Computed values

YScAl2N4 (space group Cmmm) / PBE / lattice constant a: 6.330 Å / lattice constant b: 8.935 Å / lattice constant c: 3.162 Å / density: 4.528 g/cm³ / mean distance to the nearest neighbour: 2.209 Å
cuprous aluminate (space group P4mm, #99) / PBEsol / computed band gap: 0.00 eV
SnBi (space group P63/mmc) / PBE / volume: 32.6 Å³ per atom
ordered Sc₀.₈In₀.₂N (space group R-3m, #166) / LAK / computed smallest direct gap: 2.005 eV